Calculated properties

* Ba₆SiGeO₁₀ (I4̄2m), +0.5% biaxial strain in the (110) plane: r2SCAN meta-GGA mean atomic volume 17.1 Å³/atom